## cubic YAg2Sn intermetallic (No. 225)
PET-OMAD-S (machine-learned potential) results
lowest optical phonon frequency at Γ (imaginary shown as negative): 95.63 cm⁻¹

## hexagonal TiAgGa2 intermetallic (No. 187)
PET-OMat-S (machine-learned potential) results
remark: without LO-TO splitting
highest Γ-point phonon frequency: 273 cm⁻¹